DFT results

WMoS4 (R3m, #160), biaxially strained by +2.4% in the (0001) plane by r2SCAN+rVV10 => average electron effective mass 0.60 m_0
VFe5Co4 (P4/mmm, #123) by PBEsol (remark: doubtful) => unit-cell edge length a 2.826 Å, unit-cell edge length c 13.82 Å, density 8.510 g/cm^3, avg. NN distance r_NN 2.421 Å